First-principles data

hexagonal Ti2AlC in #194, Be hopping between interstitial positions
functional: r2SCAN
m_Be at the TS: 0 Bohr magnetons
V_rel (saddle point): 6.1 Å3
closest Be-Al contact in the saddle-point configuration: 2.17 Å
closest Be-Ti contact in the saddle-point configuration: 2.54 Å

cyclo[CCH2CH2CHCHCH2CHCH]* + O* → cyclo[CCH2CH2CHCCH2CHCH]* + OH* on Rh(100)
functional: r²SCAN+rVV10//rev-vdW-DF2
remark: the same calculation in rev-vdW-DF2 missed its lab check
transition-state energy relative to the separately adsorbed reactants: 1.24 eV

cubic Ag in #225, in tension along [211], other stresses relaxed
functional: r2SCAN
lateral strain in the [01-1] direction at 1% elongation: -0.5 %
lateral strain in the [01-1] direction at 2.5% elongation: -1.1 %
lateral strain in the [01-1] direction at 5% elongation: -1.8 %
lateral strain in the [01-1] direction at 7.5% elongation: -2.3 %

hexagonal Ru in #194, pair of substitutional Al and P atoms on the Ru sublattice, 96-site supercell, 2.90 Å apart, on lattice sites 2.65 Å apart, sharing 2 host neighbours
functional: PBEsol on rescaled r²SCAN geometries
remark: the same calculation in r2SCAN missed its lab check on indium's pairs in Cu and Ag; the interaction reaches far, so further shells and periodic images may matter
binding energy E_b (positive values indicate an attractive interaction): 0.143 eV

unmodified tantalum (110), ordered monolayer of the sulfonic acid C8H18O3S (R-SO3H → RSO3* + ½ H2, R = octyl), 5.21 molecules per nm², 2 per cell
functional: rev-vdW-DF2
number of tail bonds in the gauche conformation: 0 per cell
average number of bonds anchoring the adsorbate to the surface: 2.5 per molecule
mean molecule–substrate oxygen–tantalum bond distance: 2.22 Å

tetragonal CuAl2 in #140, freestanding 1.12-nm-thick (101)-oriented thin film, 18 atomic layers, both faces Al-terminated and cut 0.34 Å above the next Cu layer, with 4.3 Cl atoms/nm² adsorbed in an ordered layer on the top face, 300 K, current along [010]
functional: RPBE on rescaled r²SCAN geometries
remark: not checked against measurements; for the clean film: partly reconstructed from the ideal cut
ballistic conductance relative to the clean film along the same crystal direction: 0.791

bixbyite In2O3 in #206, Tc replacing In (TcIn), charge +3, spin 1/2, on the In site with 6 O at a mean 2.19 Å, about C2 symmetry, nucleus: O with 1 Tc at 1.78 Å and 1 In at 2.40 Å, 1.78 Å from the atom with the most spin, mean of 2 alike
functional: r²SCAN on HSE06 geometries
remark: in a test radical the isotropic part was over 25% off the all-electron value
a_iso(¹⁷O): 0.39 MHz
uniaxial hyperfine constant b of the oxygen-17 nucleus (A∥ = a + 2b): -5.01 MHz

aqueous cleavage of the Si-O bond in Si(OH)3-OH by H2O with help from NH3, 3 further explicit waters, etchant at 1 mol/L, associative path
functional: DLPNO-CCSD(T)/CBS//B3LYP-D4 plus ωB97M-V/SMD solvation
remark: this method missed its lab check
free energy of the pre-reaction complex with respect to the isolated reactants at 25 °C: 27.4 kJ mol⁻¹
ΔG_TS1 relative to the sum of the isolated reactants (Si–O bond making, T = 25 °C): 64.4 kJ mol⁻¹
relative Gibbs energy of intermediate 1 (adduct, 25 °C, separated reactants = 0): 58.9 kJ mol⁻¹
second-intermediate free energy referenced to the free reactants (adduct, 25 °C): 50.1 kJ mol⁻¹
Gibbs free energy of the third intermediate (adduct) relative to the separated reactants at 25 °C: 59.3 kJ mol⁻¹
free energy of the Si–O bond-breaking transition state TS4 relative to the isolated reactants at 25 °C: 64.9 kJ mol⁻¹

near-interface V_Ga-H defect in an Al2O3/GaN(0001) stack, 0.8 Å into the GaN from interface 1, the Ga face, (0001), of GaN against Al2O3
functional: HISS
remark: one site in one model; not checked against measurements
E_pass (vs. H2 molecules, E_F at GaN midgap, exothermic if negative): -2.71 eV

amorphous InGaZnO4 capped with amorphous Al2O3, Ga atom (bonded to 3 O at 1.78 to 1.89 Å and 1 N at 1.96 Å; bonded to the added N; 4.2 Å into the amorphous InGaZnO4 from the interface) at an O vacancy with added N (charge +4; spin moment 1 μB; 3.4 Å into the amorphous InGaZnO4 from the interface) in a stack
functional: PBEsol ΔSCF on HSE06 geometries
remark: atoms' shifts narrowly missed their lab check; one small model of the interface; the mean of any spin-split line; includes a wider rearrangement of the stack; an unsure alignment; atoms move off their sites; the defect has rebonded away from its first site
ΔE_B(Ga 2p) relative to the same atom in the defect-free system: 0.55 eV

unmodified iridium (111), ordered monolayer of the thiol C7H8S (R-SH → RS* + ½ H2, R = benzyl), 3.93 molecules per nm², 2 per cell
functional: BEEF-vdW on rev-vdW-DF2 geometries
remark: not checked against measurements
work function of the bare surface: 5.73 eV

Pca2₁ Hf0.5Zr0.5O2 with 6.25% Lu on cation sites, compensated by vacancies on 1.56% of O sites, clamped to the polar phase's (111) plane at -2% biaxial strain, in its own lowest orientation, one quasi-random Hf15Zr15Lu2O63 cell
functional: r²SCAN+rVV10
mean atomic charge of Lu from Bader analysis: 2.20 e
mean atomic charge of Hf from Bader analysis: 2.72 e
mean atomic charge of Zr from Bader analysis: 2.68 e
mean atomic charge of O from Bader analysis: -1.36 e

a Ga dangling bond (backed by two As and one O) near the interface of Al2O3 on cation-terminated In0.5Ga0.5As(001), 0.5 Å into the In0.5Ga0.5As from interface 1, the upper cation-terminated (001) face of In0.5Ga0.5As against Al2O3, total charge 0, reaction: among the atoms of Ga• + NH3, a step that breaks N-H and forms Ga-H and Al-O
functional: HISS
remark: one path at one site in one model; an end point may not be fully relaxed; the path dips below its end; the products have a lower arrangement; not checked against measurements
energy of the final state relative to the initial state: 1.49 eV

Ag interstitial in a-Zr41Si11N48, relaxed from the largest voids, mean over sites
functional: RPBE on r²SCAN geometries
remark: not checked against measurements; a learned potential made the glass
E_sol (ref. bulk Ag): 1.25 eV

OH-covered a-InGaZnO4 with 6.9 OH sites per nm², reaction O-H* + SnCl4 → O-SnCl3* + HCl (first ligand exchange), 1.16 nm² cell
functional: rev-vdW-DF2//r²SCAN+rVV10
remark: r2SCAN+rVV10 missed its lab check on barriers; a higher saddle may lie on the way; no saddle was found; one patch of a glass that a learned potential made; other bonds change too
E_a (from the adsorbed state): 1.19 eV

borophosphosilicate glass with three B and two P to 14 Si (modelled as Si28B6P4O75), reaction B-O + HBr → B-Br + H-O of one molecule with one B-O bond, at one 1.38 Å bond picked as typical, with the attacked B bonded to 3 O, and the leaving O to 1 B and 1 P at an angle of 142° to the bond, with the molecule beside it, before it reacts
functional: r²SCAN+rVV10
remark: the glass is a bond-switching model
attacked-B Bader charge: 2.43 e
net Bader charge on the departing O: -1.59 e
net Bader charge on the reacting molecule's Br: -0.14 e
partial charge (Bader) on the transferred H: 0.17 e

Si4O5N2/Si(001) interface, Si dangling bond (backed by three Si, a centre of the Pb family) with B in place of the Si near the interface, 0.9 Å into the Si from interface 1
functional: HSE06
remark: one site in one model
spin-only total magnetic moment of the supercell, charge state 0: 0.00 Bohr magnetons
minimum bond length at the B atom (B–Si bond), charge state 0: 2.044 Å
IAO charge of the B atom, charge state 0: -0.43 e

m-HfO2, interstitial N atom next to Sn replacing Hf (N_i–Sn_Hf), charge 0, spin 1/2, about C1 symmetry, nucleus: O with 3 Hf at 2.09 to 2.18 Å, 2.59 Å from the atom with the most spin
functional: HSE06
p contribution to the site's PAW-sphere spin magnetisation: 0.019 electrons

Zr on Si's site near the interface of Hf0.5Zr0.5O2/SiO2 on Si(001), 0.4 Å into the amorphous SiO2 from interface 3, the second interface of SiO2 with Hf0.5Zr0.5O2, at a site bonded to 4 O, Fermi level at the VBM of Si, against hcp Zr and Si
functional: HISS
remark: one site in one model; a hybrid's energy for a metal is a doubtful reference; not checked against measurements
defect formation energy in charge state 0: -1.16 eV

monoclinic Ga2O3, Ga vacancy next to N replacing O (VGa–NO), on the Ga site with 4 O neighbours at a mean 1.84 Å and the O site with 3 Ga neighbours at a mean 1.91 Å, net spin 1 μB at charge +3 and 0 μB at charge +2, in a metastable form at charge +2
functional: DD-r²SCAN
remark: one charge is never the lowest (negative U); the same atoms are lower as another defect; it has rearranged away from the named sites
offset ΔQ of the potential energy curve minima for charge states +3 and +2: 2.76 amu^½ Å
max. atomic displacement, +3/+2: 0.19 Å

Ti transport along the coincidence interface of Cu(111) with β-Si3N4(0001), matched at 9:1 surface cells, rotated by 0°, Si3N4 strained by -0.3% and -0.3%
functional: RPBE
remark: the same calculation in r2SCAN missed its lab check; an idealized interface
substitutional titanium energy relative to the most stable titanium state there: 0.00 eV
energy of the Ti–vacancy pair on the Cu lattice sites above the Ti ground-state configuration there: 0.23 eV
relative energy of the Ti interstitial or interstitialcy, referenced to the most stable Ti state there: 0.51 eV

otherwise H-covered Ge(001)-2×1, band of the antisymmetric B-H stretch of BH2 bonded to two Ge (one mode per cell) at the reacting site after the step B2H6(g) → BH3* + BH3(g) (at the two atoms of one dimer (bare Ge and bare Ge)), 2.6 nm² cell
functional: PBEsol
remark: the product may have lower forms
harmonic frequency: 2564 1/cm

a-InGaZnO (In:Ga:Zn = 10:1:1), random atom, defect-free
functional: LAK ΔSCF on r²SCAN geometries
remark: not checked against measurements; a learned potential made the glass
O 1s core-level shift (CLS) averaged over the 14 sites with 3 In as bonded neighbours and referenced to the mean O binding energy in the defect-free film: -0.32 eV
ΔE_B(O 1s) averaged over the 7 sites with a first coordination shell of 3 In and 1 Ga, measured from the mean O value in the film without defects: 0.22 eV
ΔE_B(O 1s) averaged over the 6 sites with a first coordination shell of 3 In and 1 Zn, measured from the mean O value in the film without defects: 0.22 eV
O 1s core-level shift (CLS) averaged over the 19 sites with 4 In as bonded neighbours and referenced to the mean O binding energy in the defect-free film: 0.09 eV
mean Zn 2p core-level binding-energy shift over 14 sites (relative to the Zn mean in the defect-free film): -0.05 eV
E_b(Zn 2p, lowest of 14 sites) − E_b(Zn 2p, defect-free film mean): -0.59 eV

aqueous oxidation of the Si-Si bond of SiF3-SiH2PH2 (a cluster model of phosphorus-doped silicon) by peracetic acid, 3 further explicit waters, etchant at 1 mol/L, multistep oxidation
functional: LC-ωPBE-D3(BJ)/SMD//B3LYP-D4
remark: this method missed its lab check
ΔG‡ at 25 °C (maximum rise in G from the reactants or any prior minimum): 66.9 kJ mol⁻¹
log10(k_Eyring/s⁻¹) per bond at 25 °C with 1 mol/L etchant: 1.1